Calculated properties

Crystal  Case  Theory  Remark  Energy of the heaped or upright form less the flat-lying form [eV]
Au5 cluster adsorbed on clean RuO$_2$(110)  unreacted with the surface  PBEsol  the same calculation in r2SCAN+rVV10 missed its lab check; the slab's magnetism may be an artefact  -0.20